Calculated properties

## c(2×2)-Cl phase on Cu(100), half a monolayer in the fourfold hollow sites, MoO2Cl2 adsorbed, 1.01 nm² cell
RPBE//r2SCAN+rVV10 results
remark: not checked against measurements
molecular ΔE_ads (negative for binding): 0.29 eV

## clean (110) surface of tungsten, MoF6 adsorbed on a full inhibitor layer of butanal (bound by butanal → C4H7O* + ½ H2; 4.0 per nm²), 1.48 nm² cell
optB88-vdW//r2SCAN+rVV10 results
remark: not checked against measurements; the adsorbed precursor is ionized, so this holds only at about one per cell
molecular ΔE_ads (negative for binding): -1.15 eV

## bare TiN(100) slab, H2 adsorbed on a full inhibitor layer of butylamine (bound by BuNH2 → C4H10N* + ½ H2; 5.6 per nm²), 1.78 nm² cell
RPBE//r2SCAN+rVV10 results
remark: r2SCAN+rVV10 missed its lab check on layers' densities and losses
molecular ΔE_ads (negative for binding): 0.23 eV

## amorphous HfO2 at an OH density of 6.7 per nm² with adsorbed Ru(chd)(CO)2*, formed by loss of CO from Ru(chd)(CO)3, H2 adsorbed, 1.19 nm² cell
rev-vdW-DF2//r2SCAN+rVV10 results
remark: not checked against measurements; one patch of a glass that a learned potential made
molecular ΔE_ads (negative for binding): -0.09 eV

## bare TiC(100) slab, bis(ethylcyclopentadienyl)ruthenium adsorbed, 1.21 nm² cell
rev-vdW-DF2//r2SCAN+rVV10 results
remark: not checked against measurements
molecular ΔE_ads (negative for binding): -0.85 eV

## amorphous SiO2 with 4.1 OH/nm², MoO2Cl2 adsorbed on a full inhibitor layer of (dimethylamino)dimethyl(octyl)silane (bound by SiMe2(nOct)(NMe2) + H* → SiC10H23* + C2H7N; 2.8 per nm²), 1.45 nm² cell
r2SCAN+rVV10 results
remark: not checked against measurements; one patch of a glass that a learned potential made; the slab has a lower form
molecular ΔE_ads (negative for binding): -0.67 eV

## W native oxide, modeled as a-WO3 with 4.1 OH/nm², tetrakis(dimethylamido)molybdenum adsorbed, 1.46 nm² cell
rev-vdW-DF2//r2SCAN+rVV10 results
remark: not checked against measurements; one patch of a glass that a learned potential made
molecular ΔE_ads (negative for binding): -1.84 eV

## clean (0001) surface of ruthenium, bis(ethylcyclopentadienyl)ruthenium adsorbed on a full inhibitor layer of butyl(dimethylamino)dimethylsilane (bound by SiMe2(nBu)(NMe2) → SiC8H20N* + ½ H2; 1.9 per nm²), less one molecule per cell,, 1.57 nm² cell
rev-vdW-DF2//r2SCAN+rVV10 results
remark: not checked against measurements; the inhibitors move aside, over an unknown barrier
molecular ΔE_ads (negative for binding): -0.64 eV

## bare Mo(110), bis(acetylacetonato)dicarbonylruthenium adsorbed, 1.54 nm² cell
optB88-vdW//r2SCAN+rVV10 results
remark: not checked against measurements; the adsorbed molecule has a nearly broken bond
molecular ΔE_ads (negative for binding): -4.71 eV

## bare cubic TaN(100), distorted, MoCl5 adsorbed on a full inhibitor layer of (dimethylamino)trimethylsilane (bound by SiMe3(NMe2) → SiC5H14N* + ½ H2; 1.9 per nm²), less one molecule per cell,, 1.54 nm² cell
rev-vdW-DF2//r2SCAN+rVV10 results
remark: not checked against measurements; its electronic state is in doubt; the ideal slab's distortion is peculiar to this cell
molecular ΔE_ads (negative for binding): -6.98 eV

## amorphous Al2O3 with 7.2 F per nm², tetrakis(dimethylamido)hafnium adsorbed on a full inhibitor layer of (dimethylamino)trimethylsilane (bound by SiMe3(NMe2) → SiMe3(NMe2)*; 0.9 per nm²), 1.11 nm² cell
r2SCAN+rVV10 results
remark: not checked against measurements; crowded by its periodic images; includes a rearrangement of the surface; one patch of a glass that a learned potential made; the slab has a lower form
molecular ΔE_ads (negative for binding): -1.16 eV

## native oxide of molybdenum, modeled as amorphous MoO3 with 4.1 OH per nm², tetrakis(dimethylamido)hafnium adsorbed on a full inhibitor layer of 3-hexyne (bound by hexyne + H* → C6H11*; 2.7 per nm²), less one molecule per cell,, 1.46 nm² cell
rev-vdW-DF2//r2SCAN+rVV10 results
remark: not checked against measurements; one patch of a glass that a learned potential made
molecular ΔE_ads (negative for binding): -0.94 eV